First-principles data

compound & symmetry & functional & computed energy band gap [eV] \\
\hline
orthorhombic Ag$_2$CdSiSe$_4$ & Pmn2$_1$ & evGW0@PBEsol & 1.24 \\